Calculated properties

Task: estimate the r2SCAN+rVV10 with HSE06 band edges result for Ia-3 Dy2O3(110) on Fm-3m PbS(100) (remark: 4f levels left out).
Answer: valence band offset Ev(Dy2O3) − Ev(PbS) -2.71 eV and conduction band offset Ec(Dy2O3) − Ec(PbS) 2.34 eV

Q: What does r2SCAN+rVV10 with HSE06 band edges give for SrTiO3(110) covered by CuAlS2(101)?
A: The valence band offset Ev(CuAlS2) − Ev(SrTiO3) is 2.44 eV and the conduction band offset Ec(CuAlS2) − Ec(SrTiO3) is 2.24 eV.

Task: estimate the r2SCAN+rVV10 with HSE06 band edges result for SrTiO3(100) covered by TbNiSb(100), lattice match 2 (remark: 4f levels left out).
Answer: valence band offset Ev(TbNiSb) − Ev(SrTiO3) 3.23 eV and conduction band offset Ec(TbNiSb) − Ec(SrTiO3) 0.343 eV

Q: What does r2SCAN+rVV10 with HSE06 band edges give for YTaO4(001) covered by LaRhO3(110)?
A: The valence band offset Ev(LaRhO3) − Ev(YTaO4) is 2.41 eV and the conduction band offset Ec(LaRhO3) − Ec(YTaO4) is -1.08 eV.